{"compound": "HN(CH3)2* → N(CH3)2* + H* on Mo(111)", "method": "optB88-vdW//rev-vdW-DF2", "remark": "the same calculation in rev-vdW-DF2 missed its lab check", "activation energy (Ea) relative to the adsorbed reactant state [eV]": 0.79, "apparent activation energy relative to the gas-phase reactant [eV]": -0.57}
{"compound": "the reaction cyclo[CH(SiH)CHCHCHCH]* → (Cp)* + SiH* on Ru/Si-terminated CsCl-type RuSi(110)", "method": "rev-vdW-DF2", "remark": "this method missed its lab check; the saddle has no imaginary mode on a rigid slab", "activation energy (Ea) relative to the adsorbed reactant state [eV]": 0.71}
{"compound": "reaction Ru(dmbd)(CO)3* → Ru(CH3C(CH)C(CH2)CH3)(CO)3* + H* on Ru(0001) precovered with 7.5 H per nm²", "system": "1.59 nm² cell, dmbd: 2,3-dimethylbutadiene", "method": "rev-vdW-DF2", "remark": "this method missed its lab check on clean surfaces' barriers; a ligand is bound by another atom than usual; DFT didn't follow the whole path", "activation energy (Ea) relative to the adsorbed reactant state [eV]": 0.47}
{"compound": "the reaction Al(N(CH3)2)F2* → Al(N(CH3)2)F* + F* on Al/Ir-terminated IrAl(110)", "method": "rev-vdW-DF2", "remark": "this method missed its lab check", "activation energy (Ea) relative to the adsorbed reactant state [eV]": 0.90, "apparent activation energy relative to the gas-phase reactant [eV]": -1.72}
{"compound": "ZnF_ads → Zn_ads + F_ads on the (110) surface of tungsten", "method": "optB88-vdW//rev-vdW-DF2", "remark": "the same calculation in rev-vdW-DF2 missed its lab check", "activation energy (Ea) relative to the adsorbed reactant state [eV]": 0.02}
{"compound": "ZnCl2* → ZnCl* + Cl* on Ni(111)", "method": "rev-vdW-DF2", "remark": "this method missed its lab check", "activation energy (Ea) relative to the adsorbed reactant state [eV]": 0.05, "apparent activation energy relative to the gas-phase reactant [eV]": -1.64}
{"compound": "surface reaction SiF3CH3* → SiF2CH3* + F* on the Si-terminated MnP-type RhSi(011) surface (axes b < a < c)", "method": "r²SCAN+rVV10//rev-vdW-DF2", "remark": "the same calculation in rev-vdW-DF2 missed its lab check", "activation energy (Ea) relative to the adsorbed reactant state [eV]": 0.74, "apparent activation energy relative to the gas-phase reactant [eV]": 0.35}
{"compound": "*PH2 → *PH + *H on the Co/Si-terminated CoSi(100) facet", "method": "r²SCAN+rVV10//rev-vdW-DF2", "remark": "the same calculation in rev-vdW-DF2 missed its lab check; the slab's lower magnetic state isn't used", "activation energy (Ea) relative to the adsorbed reactant state [eV]": 0.37}
{"compound": "the reaction Ir(EtCp)(CO)2* → Ir(cyclo[C(CHCH3)CHCHCHCH])(CO)2* + H* on Ir(111)", "method": "optB88-vdW//rev-vdW-DF2", "remark": "the same calculation in rev-vdW-DF2 missed its lab check", "activation energy (Ea) relative to the adsorbed reactant state [eV]": 0.59, "apparent activation energy relative to the gas-phase reactant [eV]": -2.99}
{"compound": "SiCl2N(CH3)2* → SiClN(CH3)2* + Cl* on the Si-terminated Mo3Si(110) surface", "method": "r²SCAN+rVV10//rev-vdW-DF2", "remark": "the same calculation in rev-vdW-DF2 missed its lab check", "activation energy (Ea) relative to the adsorbed reactant state [eV]": 0.49}
{"compound": "breakup of adsorbed BOC(CF3)(CHC(CF3)(O)) into surface-bound hfac and one B adatom on the copper (111) surface", "system": "hfac: hexafluoroacetylacetonate", "method": "r²SCAN+rVV10//rev-vdW-DF2", "remark": "the same calculation in rev-vdW-DF2 missed its lab check", "activation energy (Ea) relative to the adsorbed reactant state [eV]": 1.79}
{"compound": "reaction Si2H6* → SiH3SiH2* + H* on Si-terminated tetragonal MoSi2(112) precovered with 4.0 N(CH3)2 per nm²", "system": "1.24 nm² cell", "method": "optB88-vdW//rev-vdW-DF2", "remark": "the same calculation in rev-vdW-DF2 missed its lab check on clean surfaces' barriers; the barrier may be too high, as the path starts above the reactants' lowest state; the saddle is mainly another motion than the bond's breaking", "activation energy (Ea) relative to the adsorbed reactant state [eV]": 1.10, "activation barrier for the back reaction starting from separately adsorbed products [eV]": 1.52, "apparent activation energy relative to the gas-phase reactant [eV]": 0.64}
{"compound": "cyclo[CH2CH2CH2CH2CH]* + * → cyclo[CH2CH2CH2CHCH]* + H* on Al3Sc(111) (Al/Sc-terminated)", "method": "RPBE//rev-vdW-DF2", "activation energy (Ea) relative to the adsorbed reactant state [eV]": 0.69}
{"compound": "CH3N* → CH3* + N* on Rh(111)", "method": "rev-vdW-DF2", "remark": "this method missed its lab check", "activation energy (Ea) relative to the adsorbed reactant state [eV]": 1.60}
{"compound": "elementary step Si2Cl6_ad → 2 SiCl3_ad on Si-terminated CoSi2(111)", "method": "r²SCAN+rVV10//rev-vdW-DF2", "remark": "the same calculation in rev-vdW-DF2 missed its lab check; only an estimate, as no saddle converged", "activation energy (Ea) relative to the adsorbed reactant state [eV]": 1.80, "apparent activation energy relative to the gas-phase reactant [eV]": 1.29}
{"compound": "CH2CCH2* → CH2CCH* + H* on the Si-terminated NiSi2(111) surface", "method": "RPBE//rev-vdW-DF2", "activation energy (Ea) relative to the adsorbed reactant state [eV]": 1.63, "apparent activation energy relative to the gas-phase reactant [eV]": 0.46}
{"compound": "the reaction Co(EtCp)2* → Co(EtCp)* + (EtCp)* on Al/Co-terminated CoAl(110)", "method": "optB88-vdW//rev-vdW-DF2", "remark": "the same calculation in rev-vdW-DF2 missed its lab check; DFT didn't follow the whole path", "activation energy (Ea) relative to the adsorbed reactant state [eV]": 1.13, "apparent activation energy relative to the gas-phase reactant [eV]": -0.53}
{"compound": "the reaction C2H4* → 2 CH2* on Si-terminated C49-TiSi2(021) (axes a < c < b)", "method": "RPBE//rev-vdW-DF2", "activation energy (Ea) relative to the adsorbed reactant state [eV]": 0.96, "apparent activation energy relative to the gas-phase reactant [eV]": 0.45}
{"compound": "scission of SiCl2F* into SiClF* and Cl* on the (100) face of the δ phase of Ni2Si terminated by Ni (axes b < a < c)", "method": "optB88-vdW//rev-vdW-DF2", "remark": "the same calculation in rev-vdW-DF2 missed its lab check; only an estimate, as no saddle converged", "activation energy (Ea) relative to the adsorbed reactant state [eV]": 0.44}
{"compound": "*CH2CCHCC → *CHCCHCC + *H on the Al/Ni-terminated NiAl(110) facet", "method": "RPBE//rev-vdW-DF2", "activation energy (Ea) relative to the adsorbed reactant state [eV]": 1.23}
{"compound": "the reaction Ta(CH3)2* → Ta(CH3)* + CH3* on Si-terminated TaSi2(10-12)", "method": "r²SCAN+rVV10//rev-vdW-DF2", "remark": "the same calculation in rev-vdW-DF2 missed its lab check", "activation energy (Ea) relative to the adsorbed reactant state [eV]": 0.28}
{"compound": "reaction Mo(C6H6)* → Mo* + C6H6* on Mo/N-terminated β-Mo2N(001)", "method": "rev-vdW-DF2", "remark": "this method missed its lab check; DFT didn't follow the whole path", "activation energy (Ea) relative to the adsorbed reactant state [eV]": 0.63}
{"compound": "decomposition of adsorbed CHCHO to adsorbed HCO and adsorbed CH on the Co(0001) surface", "method": "RPBE//rev-vdW-DF2", "activation energy (Ea) relative to the adsorbed reactant state [eV]": 0.73}
{"compound": "*Hf(NH3) → *Hf(NH2) + *H on the Hf/N-terminated HfN(100) facet", "method": "rev-vdW-DF2", "remark": "this method missed its lab check; the program warned about an electronic state; the barrier may be too low, as DFT didn't follow the whole path", "activation energy (Ea) relative to the adsorbed reactant state [eV]": 0.33}
{"compound": "reaction Ti(CH3)CpCl2* → TiCpCl2* + CH3* on Al-terminated Al3Ti(110)", "method": "r²SCAN+rVV10//rev-vdW-DF2", "remark": "the same calculation in rev-vdW-DF2 missed its lab check; the barrier may be far too high, as the path may not begin at the reactant's lowest pose; only an estimate, as no saddle converged", "activation energy (Ea) relative to the adsorbed reactant state [eV]": 0.45}
{"compound": "scission of SiClI2* into SiClI* and I* on the (011) face of IrSi terminated by Si (axes b < a < c)", "method": "RPBE//rev-vdW-DF2", "activation energy (Ea) relative to the adsorbed reactant state [eV]": 0.06}
{"compound": "CH2C(CH)C(CH2)CH2* → CH2C(C)C(CH2)CH2* + H* on the Al-terminated RuAl(100) surface", "method": "rev-vdW-DF2", "remark": "this method missed its lab check", "activation energy (Ea) relative to the adsorbed reactant state [eV]": 1.35}
{"compound": "the reaction SiClF* → SiCl* + F* on Si/Ti-terminated Ti5Si3(0001)", "method": "rev-vdW-DF2", "remark": "this method missed its lab check; the program warned about an electronic state; the barrier may be too low, as DFT didn't follow the whole path", "activation energy (Ea) relative to the adsorbed reactant state [eV]": 0.35}